DFT results

When H trapped at a vacancy of C in TiC in Fm-3m (H next to 6 Ti) is calculated with r2SCAN, the shortest H-Ti distance is 2.28 Å and the distance of H from the nearest ideal C site (a vacated one) is 0.00 Å. We ran r2SCAN+rVV10 on the band of the bend of GeH bonded to two Ge and Si (mixed with the bend of GeH bonded to Ge and two Si; 2 modes per cell) on Si0.5Ge0.5(100), with OH on each dimer's Si and H on its Ge, on alternate sides of the row (simulation cell of 1.2 nm²) (remark: one random arrangement of the alloy) and found that its harmonic wavenumber of the band's lowest mode is 552 cm-1 and its harmonic wavenumber of the band's highest mode is 559 cm-1. We ran PBEsol ΔSCF on r2SCAN+rVV10 geometries on a surface Ni atom (bonded to 4 Si, and to I of the adsorbate; 0.1 Å above the adsorbate-free surface's top heavy atom) beside reacted SiH2I2 (split into SiH2 (on Ni and Si), I (on Ni) and I (on Si)) on bare Pnma-NiSi(010) (shortest cell edge along b) (adsorption density 0.89 nm⁻²) (remark: its lab check passed, but had no case like this; the thin slab distorts; the surface is metastable, as it has a lower form; other products may be lower) and found that its core-level Ni 2p3/2 binding-energy shift (relative to the substrate's own line) is -0.80 eV. When polar Pca2₁ orthorhombic ZrO2 (stress-free, uniform polarization reversal through the tetragonal structure) is calculated with HSE06 on r2SCAN+rVV10 geometries, the calculated band gap (at the transition state) is 5.80 eV. We ran PBEsol on m-Hf0.5Zr0.5O2 (P21/c) (coherent with the (001) plane of the polar phase at +3% biaxial strain, in its own most stable orientation, one SQS supercell (Hf16Zr16O64)) (remark: not checked against measurements) and found that its shortest edge of the pseudocubic cell is 5.090 Å, its middle edge of the pseudocubic cell is 5.185 Å and its longest edge of the pseudocubic cell is 5.400 Å. We ran ωB97M-V without VV10//ωB97X-D3(BJ) on gaseous TiCl2(NH2) (name: amidodichlorotitanium) (remark: not checked against measurements) and found that its mean static electronic polarizability is 10.9 Å³. We ran r2SCAN-D4//ωB97X-D3(BJ) on gaseous MoEt⁻ (quintet, anion of: ethylmolybdenum) (remark: the singlet is spin-contaminated, so the true gap may differ much) and found that its electronic energy of the singlet relative to the quintet is 0.59 eV. When the reaction SiCl2(g) → SiCl2* (addition to dangling bonds; the Si atom bridges the two sites) at the two atoms of the upper terrace's last dimer (bare Si and bare Si) on otherwise H-covered Si(001)-2×1 with rebonded SB steps (4.73 nm² cell) is calculated with r2SCAN+rVV10 (remark: not checked against measurements), the reaction energy (from the separated reactants to the product) is -2.83 eV. We ran r2SCAN with HSE06 band edges on Cr_Al in yttrium aluminum nitride YAl3N4 in Cm (ordered alloy, Wyckoff position 2a, coordinated by 4 N at an average distance of 1.95 Å) (remark: less sure for a partly filled d or f shell; an unsure finite-size correction; the host's gap may be too narrow; this method missed its lab check) and found that its transition level above valence band (+3/+2) is 0.43 eV and its transition level below conduction band (+3/+2) is 3.28 eV. When dissociative electron attachment to gas-phase POCl yielding PO⁻ + Cl is calculated with ωB97M-V//ωB97X-D3(BJ) (remark: not checked against measurements), the thermochemical threshold energy at 0 K is 2.78 eV. When the reaction SiBr2N(CH3)2* → SiBrN(CH3)2* + Br* on Si-terminated Mo3Si(110) is calculated with harmonic transition-state theory on RPBE//rev-vdW-DF2 (remark: no saddle was found on the path), the log10 of the forward rate constant in s⁻¹ (200 °C) is 13.0, the log10 of the forward rate constant in s⁻¹ (300 °C) is 13.1, the log10 of the forward rate constant in s⁻¹ (400 °C) is 13.1 and the log10 of the backward rate constant in s⁻¹ (300 °C, per site at unit coverages) is 11.3. We ran optB88-vdW//rev-vdW-DF2 on the CF4/Ru(0001) adsorption system (remark: the same calculation in rev-vdW-DF2 missed its lab check on binding energies) and found that its harmonic free energy of adsorption at 10 Pa (200 °C) is 0.83 eV, its harmonic free energy of adsorption at 10 Pa (300 °C) is 1.03 eV and its harmonic free energy of adsorption at 10 Pa (400 °C) is 1.23 eV. When the band of the antisymmetric Ga-N stretch of NH bonded to three Ga (mixed with the skeletal bend at NH bonded to three Ga; skeletal bend at Ga bonded to three N and O; 11 modes per cell) on GaN(10-10) with 1 ML OH atop surface Ga and 1 ML H atop surface N (one per site) (simulation cell of 1.0 nm²) is calculated with PBEsol (remark: not checked against measurements; less sure, as it couples to atoms that were held), the infrared intensity (per cell, field normal to the surface) is 0.7 km/mol. We ran r2SCAN on an In atom (bonded to 6 O; 3.36 Å from the defect) at interstitial H (charge -1; as H on metal; nearest metals Zn at 1.8 Å, In at 1.8 Å, In at 2.8 Å, Ga at 2.9 Å and In at 3.0 Å) in amorphous 4:1:1 indium-gallium-zinc oxide (remark: such values missed their lab check, which had only other elements; a learned potential made the glass; usually not the lowest form at this charge) and found that its quadrupole coupling C_Q of ¹¹⁵In is 72 MHz and its field-gradient asymmetry η is 0.36. When C2H3N3 in aqueous solution (singlet, protonated at ring N; ligand, in any protonation state: 1,2,4-triazole) is calculated with B3LYP-D4/C-PCM with no outer waters, the highest harmonic wavenumber is 3591 cm-1. When a Ga atom (bonded to 4 O; 3.85 Å from the defect) at interstitial H (charge -1; as H on metal; nearest metals In at 1.7 Å, Ga at 2.5 Å, Ga at 2.6 Å, Ga at 3.3 Å and Ga at 3.3 Å) in amorphous In-Ga-Zn oxide (In:Ga:Zn = 2:2:1) is calculated with HSE06 on r2SCAN geometries (remark: such values missed their lab check; a learned potential made the glass; the structure isn't a minimum in HSE06; usually not the lowest form at this charge), the quadrupole coupling C_Q of ⁷¹Ga is 17.7 MHz.